According to r²SCAN, La2Ba2S3OCl2 (space group Pm, No. 6) has a conduction-band effective mass of 0.66 mₑ.
At the rMGGAC level, BaMnWO6 (space group P312, No. 149) (remark: doubtful) shows a conduction-band effective mass of 2.60 mₑ.
At the TASK level, HIrS2 (space group P3m1) shows a conduction-band effective mass of 0.55 mₑ.
At the GGA-PBEsol level, KAgTiF6 (space group P312, No. 149) (remark: doubtful) shows a conduction-band effective mass of 5.23 mₑ.
According to GGA-PBEsol, LuScO2S (space group P4mm) has a conduction-band effective mass of 0.77 mₑ.
According to GGA-PBEsol, LiAgSe (space group Cmme, No. 67) (remark: doubtful) has a conduction-band effective mass of 0.29 mₑ.
At the r²SCAN level, Ga3BP3Sb (space group Amm2, No. 38) (remark: doubtful) shows a conduction-band effective mass of 0.30 mₑ.
At the DFT-LDA level, Hg3PbSe4 (space group P-43m, No. 215) (remark: doubtful: the gap is so narrow that the bands may be inverted) shows a conduction-band effective mass of 0.21 mₑ.
At the r²SCAN level, Y2VAsO8 (space group I-4m2, No. 119) shows a conduction-band effective mass of 2.19 mₑ.
According to GGA-PBEsol, SrCaMgAsSb (space group Cmc21) has a conduction-band effective mass of 0.28 mₑ.
At the r²SCAN level, Ag2ZnGeS2Se2 (space group Fmm2, No. 42) shows a conduction-band effective mass of 0.11 mₑ.
According to GGA-PBEsol, InAsSSe3 (space group P1) has a conduction-band effective mass of 0.69 mₑ.
According to mTASK, HfPt2Se5Te (space group Cm, No. 8) has a conduction-band effective mass of 0.97 mₑ.
According to DFT-LDA, MgBeZn2S4 (space group R3m, No. 160) has a conduction-band effective mass of 0.22 mₑ.
According to r²SCAN, RbPCl6 (space group C2/m, No. 12) has a conduction-band effective mass of 0.97 mₑ.
According to HSE, Rb2Na2HfTe4 (space group C222, No. 21) (remark: doubtful) has a conduction-band effective mass of 1.14 mₑ.
At the MGGAC level, LuH2S2Cl (space group P2_1/m, No. 11) shows a conduction-band effective mass of 0.73 mₑ.
At the r2SCAN+D3(BJ) level, LaFBrI (space group R3m, No. 160) (remark: doubtful) shows a conduction-band effective mass of 3.56 mₑ.
At the r2SCAN+D3(BJ)-ATM level, ScZn2SbO6 (space group R3, No. 146) shows a conduction-band effective mass of 0.34 mₑ.
According to DFT-LDA, Mg3AsClI2 (space group Pm, No. 6) has a conduction-band effective mass of 0.24 mₑ.
According to r²SCAN, ordered Ca2AsCl0.5I0.5 (space group R-3m, No. 166) has a conduction-band effective mass of 0.46 mₑ.
At the HSE level, RbBaAs (space group F-43m, No. 216) shows a conduction-band effective mass of 0.24 mₑ.
According to r²SCAN, Mg2CdHgTe4 (space group P3m1) has a conduction-band effective mass of 0.11 mₑ.
At the mBEEF level, NaBiSeTe (space group R3m, No. 160) shows a conduction-band effective mass of 0.18 mₑ.